DFT results

Within r2SCAN + T-matrix and Boltzmann transport, N$_{i}$ in ZB InP (neutral charge state, 1 unpaired electron, defect concentration 1 × 10²⁰ cm⁻³, T = 300 K, RTA) (remark: this method missed its lab check; leaves out scattering by the defect's spin or reorientation; rough, as an atom is too loosely held to be harmonic) is found to have a phonon frequency (below which 50% of the heat is carried) of 1.1 THz and a phonon mean free path (below which 50% of the heat is carried) of 340 nm.
Li$_{Ga}$ in alpha-GaN (neutral defect with 2 unpaired electrons, concentration 1 × 10²⁰ cm⁻³, T = 300 K, RTA) was studied in r2SCAN + T-matrix and Boltzmann transport (remark: this method missed its lab check; leaves out scattering by the defect's spin or reorientation; the change in the bonds probably reaches beyond the atoms calculated; sensitive to a small gap between the defect's levels), where its phonon frequency (below which 50% of the heat is carried) equals 2.0 THz and its phonon mean free path (below which 50% of the heat is carried) equals 650 nm.
Within PBEsol (partly with r2SCAN force constants) + T-matrix and Boltzmann transport, Br$_{Si}$ in diamond cubic Si (defect charge +2, spin moment 1 μ$_B$, 1×10²⁰ defects per cm³, 300 K, BTE-RTA, phonon-electron scattering not included) (remark: the same calculation in r2SCAN missed its lab check on dopants that give free carriers; leaves out scattering by the defect's spin or reorientation; from a small supercell, whose images affect the defect strongly) is found to have a phonon frequency (below which 50% of the heat is carried) of 1.3 THz and a phonon mean free path (below which 50% of the heat is carried) of 1400 nm.
B on Hf's site in monoclinic HfO2 (P21/c) (charge +3, B relaxed off the site, like an interstitial beside a vacancy, no free-carrier scattering, 1e20 defects/cm³, 300 K, relaxation-time approximation) was studied in PBEsol (partly with r2SCAN force constants) + T-matrix and Boltzmann transport (remark: the same calculation in r2SCAN missed its lab check on dopants that give free carriers; the defect's scattering is probably a little low; the host's anharmonic force constants fit less well than usual), where its phonon frequency (below which 50% of the heat is carried) equals 2.0 THz and its phonon mean free path (below which 50% of the heat is carried) equals 34 nm.